Computed values

| Compound | Case | Method | Remark | Result |
|---|---|---|---|---|
| adsorbate-free α-Al₂O₃(11̄02) | etch step CF3I(g) → CF3 (on 1 Al and 1 O) + I (on 2 Al) (CF3I breaking its C-I bond), lateral cell size: 1.22 nm² | r2SCAN+rVV10 | charges from the smooth valence density | atoms-in-molecules charge on the reacting aluminum atom in the transition structure 2.48 e; atoms-in-molecules charge on the reacting oxygen atom in the transition structure -1.33 e; atoms-in-molecules charge on the reacting carbon atom in the transition structure 1.92 e; atoms-in-molecules charge on the reacting iodine atom in the transition structure -0.32 e |
| AlOF (amorphous) | ligand transfer F* + SiBr4 → Br* + SiFBr3, which hands Br to a top Al atom (originally bonded to 4 F and 2 O), in-plane supercell area: 1.39 nm2 | r2SCAN+rVV10 | one site of one small amorphous model; the starting site has a lower form | qTS(Al) of the reacting atom (Bader) 2.62 e; qTS(F) of the reacting atom (Bader) -0.92 e; qTS(Si) of the reacting atom (Bader) 2.71 e; qTS(Br) of the reacting atom (Bader) -0.63 e |
| clean GaAs(110) | reaction AsH3(g) → AsH2* + H* (dissociative adsorption; AsH2 goes to the Al atom and H to the As atom) at two bonded surface atoms (bare Al and bare As), 1.35 nm² cell | r2SCAN+rVV10 | - | Bader atomic charge Q(Al) of the reacting atom in the transition-state structure 2.06 e; Bader atomic charge Q(H) of the reacting atom in the transition-state structure -0.32 e |
| α-AlF3(01-12) at its sixfold site | ligand transfer F* + SiHCl(CH3)2 → H* + SiFCl(CH3)2, which hands H to a top Al atom (originally bonded to 6 F), 1.92 nm² cell | r2SCAN+rVV10 | - | qTS(Al) of the reacting atom (Bader) 2.62 e; qTS(F) of the reacting atom (Bader) -0.89 e; qTS(Si) of the reacting atom (Bader) 2.95 e; qTS(H) of the reacting atom (Bader) -0.75 e |